Simulation summary

At the transition-state theory on ωB97M-V//r2SCAN+rVV10 level, the reaction O-H* + Ru(EtCp)2 → O-Ru(EtCp)* + EtCpH (Ru(EtCp)2 = bis(ethylcyclopentadienyl)ruthenium) at a full inhibitor layer of butyl(dimethylamino)dimethylsilane (bound by SiMe2(nBu)(NMe2) + H* → SiC6H15* + C2H7N; 0.7 per nm²) on methylated amorphous SiO2 with 2.8 Si-CH3/nm² and 1.4 OH/nm² (model of SiOCH) (A = 1.45 nm², P = 10 Pa) (remark: not checked against measurements; one patch of a glass that a learned potential made; the slab may have a lower form; with estimated vibrations) shows a Arrhenius activation energy of the reaction from the adsorbed state (250 °C) of 2.86 eV, a log10 of the rate constant of the reaction from the adsorbed state in s⁻¹ (250 °C) of -14.3, a log10 of the reverse rate constant in s⁻¹ (250 °C) of 6.1, a Arrhenius activation energy of desorption of the gaseous product (250 °C) of 1.42 eV, a log10 of the rate constant of desorption of the gaseous product in s⁻¹ (250 °C) of 5.6 and a log10 of the reaction probability per collision (250 °C) of -26.7.